RPBE ΔSCF on r²SCAN+rVV10 geometries predicts that a surface Mo atom (bonded to 2 O and 10 Mo, and to N of the adsorbate; 1.0 Å below the adsorbate-free surface's top heavy atom) beside the adsorbed product of the step SiMe3(NMe2) → SiMe3* + NMe2* on p(2×1)-O/Mo(110) (0.5 ML, threefold hollow) (adsorbed at an areal density of 0.89/nm²) (remark: its lab check passed, but had no case like this; the product may have lower forms) has a binding energy of the Mo 3d5/2 photoemission line (zero at the Fermi level, calibrated using one measured line) of 228.26 eV and a ΔBE(Mo 3d5/2) vs. the substrate peak of 0.37 eV.